Computed values

HSE06 on r²SCAN geometries gives an O atom (bonded to 1 In, 1 Ga and 1 Zn at 1.93 to 2.07 Å) in amorphous InGaZnO4 (defect-free, quenched sample 5) (remark: such values missed their lab check; a learned potential made the glass; the sign means little, as η is near 1) a C_Q(¹⁷O) of 3.30 MHz.